DFT results

GaSbO4 (P2/c); PBEsol (remark: without LO-TO splitting); highest-frequency Γ mode without LO–TO splitting 750 cm-1
Ti3Ge (Pm-3m); HSE06; bulk modulus B 135 GPa